First-principles data

compound, symmetry, theory, remark, result
S5 Sn1 Sr4, I4/mmm, "a calculation of effective masses (r2SCAN on HSE06's structure, without spin-orbit coupling)", or more, heaviest principal electron mass 50 m_e; largest principal effective mass of holes 50 m_e
S4 W2 Xe1, P-6m2, r2SCAN+rVV10, or more, heaviest principal electron mass 50 m_e
Br5 Mg1 Mn1, P1, r2SCAN+rVV10, or more, heaviest principal electron mass 50 m_e
Ag1 Br6 Mg1 Sc1, P312, r²SCAN, or more, heaviest principal electron mass 50 m_e
K1 La1 Pb1 Se3, Cmcm, r²SCAN, or more, heaviest principal electron mass 50 m_e; largest principal effective mass of holes 50 m_e
Br4 Cs1 I1 Sn2, I4/mcm, r2SCAN+rVV10, or more, heaviest principal electron mass 50 m_e
GeBrCl4, P-3, r²SCAN, or more, heaviest principal electron mass 50 m_e; largest principal effective mass of holes 50 m_e
O7 Tl4 V2, R-3m, r2SCAN+rVV10, or more, heaviest principal electron mass 50 m_e